DFT results

## La2W3O12 (C2/c)
DFT-HSE06 results
average volume per atom: 15.3 Å³ per atom

## Pb2HfZrO6 (Cm)
DFT-r2SCAN results
volumetric mass density: 8.93 g/cm^3
formation energy with respect to competing phases: 33 meV atom⁻¹
atomization energy per atom: 6.20 eV atom⁻¹

## Zr2N (P42/mnm), (2 1 1) face
DFT-r2SCAN results
surface formation energy: 2.19 J/m²

## Tl4Si5O12 (C2/c)
DFT-r2SCAN results
volumetric mass density: 5.39 g/cm^3
formation energy with respect to competing phases: -21 meV atom⁻¹
atomization energy per atom: 5.55 eV atom⁻¹

## orthorhombic NdMnO3
r²SCAN+U results
volumetric mass density: 6.80 g/cm^3
formation energy with respect to competing phases: -59 meV atom⁻¹

## ordered Hf0.25Ti0.75C (Pm-3m)
DFT-PBEsol results
calculated Eg: 0.00 eV

## CdZn2Te3 (Cc)
the study of doping limits (r²SCAN+rVV10, against HSE06's band edges) results
n-type Fermi-level limit below EC: 0.24 eV
EF − EV at the p-type doping limit: -0.49 eV
doping limit (lesser of n-type and p-type): -0.49 eV

## ZrCu2Zn (Fm-3m), (3 1 1) face
DFT-r2SCAN results
vacuum work function: 4.12 eV

## YAgSn (P63mc), (20-23) surface
r²SCAN+rVV10 results
surface formation energy: 1.41 J/m²

## C6ON4 (P21/c)
r²SCAN+rVV10 results
bulk modulus: 9 GPa

## MgAl2GeN4 (I-42m), (1 1 0) face
DD-RSH-CAM, as a correction to r²SCAN+rVV10 results
remark: from the mean of two faces 0.8 eV apart
electron affinity (EA) from the DD-RSH-CAM hybrid functional: 1.65 eV
DD-RSH-CAM ionization energy (IE) of the lowest-energy facet: 7.15 eV

## Ba8Zr3Sb4O24 (P-3m1)
DFT-HSE06 results
calculated direct band gap: 4.11 eV
volumetric mass density: 6.59 g/cm^3
formation energy with respect to competing phases: 35 meV atom⁻¹